DFT results

- orthorhombic UCo2Si2 (uranium cobalt silicide) in Fmmm, (001)-plane biaxial strain: +2%: GGA-PBEsol volume 14.1 A^3/atom